Computed values

Within PBEsol ΔSCF on r2SCAN+rVV10 geometries, a Si atom (in H5Si2; bonded to 3 H and Si) of reacted Si2H6 (split into H5Si2 (on O) and H (on Si)) on dried amorphous SiO2, with strained, exposed Si and 1.4 free OH per nm² (coverage 0.69 per nm²) (remark: not checked against measurements; one small patch, and a learned potential made the glass; the surface is metastable, as it has a lower form; other products may be lower) is found to have a ΔE$_{B}$(Si 2p3/2) relative to Si coordinated by 3 H and one Si in Si$_{2}$H$_{6}$ gas of -0.81 eV. Within PBEsol ΔSCF on r2SCAN+rVV10 geometries, a Si atom (bonded to 2 H and I, and to O of the surface) of intact adsorbed SiH2I2 on amorphous Al$_{2}$O$_{3}$ surface at a coverage of 7.2 OH per nm² (surface coverage 0.90 nm⁻²) (remark: not checked against measurements; one small patch, and a learned potential made the glass; the surface is metastable, as it has a lower form; partly dissociated, with a bond stretched by over 18%; a bond of the surface opens) is found to have a Si 2p3/2 core-electron binding energy shift (ΔCEBE) from Si attached to 2 H and 2 I in an isolated SiH$_{2}$I$_{2}$ molecule of -0.94 eV. A Si atom (in H7NSi3; bonded to 3 H and N, and to 2 W of the surface) of reacted trisilylamine (split into H8NSi3 (on W) and H (on W)) on clean W(110) (surface coverage 0.88 nm⁻²) was studied in PBEsol ΔSCF on r2SCAN+rVV10 geometries (remark: not checked against measurements; other products may be lower), where its ΔE$_{B}$(Si 2p3/2) relative to Si bound to 3 H and N in gaseous SiH$_{3}$(NSi$_{2}$H$_{6}$), after adding the work function Φ of the adsorbate-free surface equals -1.71 eV. Within PBEsol ΔSCF on r2SCAN+rVV10 geometries, a Si atom (in C5H13O2Si; bonded to 2 O and C, and to N of the surface) of the adsorbed product of the step N-H* + Si(nPr)(OMe)3 → N-Si(nPr)(OMe)2* + MeOH on (0001)-oriented β-Si$_{3}$N$_{4}$ with surface concentrations of 6.0 × 10¹⁴ NH$_{2}$/cm² and 6.0 × 10¹⁴ NH/cm² (surface coverage 0.67 nm⁻²) (remark: not checked against measurements; the product may have lower forms) is found to have a core-level Si 2p3/2 binding-energy shift (relative to Si bonded to 3 O and C in gaseous Si(nPr)(OMe)3) of -1.56 eV. Within PBEsol ΔSCF on r2SCAN+rVV10 geometries, a Si atom (in Cl3Si; bonded to 3 Cl, and to Ni of the surface) of reacted SiCl4 (split into Cl3Si (on Al and Ni) and Cl (on Al and Ni)) on clean NiAl(110) surface (surface coverage 1.08 nm⁻²) (remark: not checked against measurements; other products may be lower) is found to have a ΔE$_{B}$(Si 2p3/2) relative to Si bound to 4 Cl in SiCl$_{4}$(g), with the adsorbate-free work function φ added to the Fermi-referenced E$_{B}$ of -3.61 eV. A Si atom (in SiH3; bonded to 3 H, and to Cl of the surface) of reacted Si2H6 (split into ClH3Si (with Cl from the slab, with no bond to the surface) and SiH3 (on Si)) on Si(100)-(2×1), with one Cl on each dimer atom (coverage 0.85 per nm²) was studied in r2SCAN ΔSCF on r2SCAN+rVV10 geometries (remark: not checked against measurements; other products may be lower), where its ΔE$_{B}$(Si 2p3/2) relative to Si coordinated by 3 H and one Si in Si$_{2}$H$_{6}$ gas equals 0.21 eV, its initial-state contribution to the Si 2p3/2 core-level shift relative to Si bonded to 3 H and Si in gas-phase Si$_{2}$H$_{6}$ equals 1.18 eV and its relaxation contribution to the Si 2p3/2 chemical shift, referenced to silicon bonded to 3 H and one Si in the free Si$_{2}$H$_{6}$ molecule equals -0.97 eV. Within r2SCAN ΔSCF on r2SCAN+rVV10 geometries, a Si atom (in C4H10NSi; bonded to H and N, and to 3 Ru of the surface) of reacted SiH3(NEt2) (split into C4H10NSi (on Ru) and 3 × H (on Ru)) on clean Ru(0001) (surface coverage 0.99 nm⁻²) (remark: not checked against measurements; other products may be lower) is found to have a core-level Si 2p3/2 binding-energy shift (relative to Si bonded to 3 H and N in gaseous SiH3(NEt2), after adding the adsorbate-free surface's work function) of -2.20 eV, an initial-state part of the Si 2p3/2 shift (relative to Si bonded to 3 H and N in gaseous SiH3(NEt2), after adding the adsorbate-free surface's work function) of 1.25 eV and a final-state (screening) part of the Si 2p3/2 shift (relative to Si bonded to 3 H and N in gaseous SiH3(NEt2), after adding the adsorbate-free surface's work function) of -3.45 eV. Within PBEsol ΔSCF on r2SCAN+rVV10 geometries, a Si atom (in Cl5Si2; bonded to 3 Cl and Si) of the adsorbed product of the step O-H* + Si2Cl6 → O-Si(SiCl3)Cl2* + HCl (SiCl3 = trichlorosilyl) on hydroxylated (-111) surface of monoclinic HfO$_{2}$ with 2.3 terminal and 2.3 bridging OH groups per nm² (surface coverage 0.76 nm⁻²) (remark: not checked against measurements; the product may have lower forms) is found to have a ΔE$_{B}$(Si 2p3/2) relative to Si coordinated by 3 Cl and one Si in Si$_{2}$Cl$_{6}$ gas of -2.36 eV.